* BiO2 (C2/c): r2SCAN heat of formation -1.09 eV per atom
* Al2GaCo (P4_2/mnm): PBE heat of formation -0.36 eV per atom
* NiFe2TiO6 (R3): r2SCAN+U heat of formation -2.07 eV per atom
* Cu2Co15Y2 (C2/m): r2SCAN heat of formation -0.04 eV per atom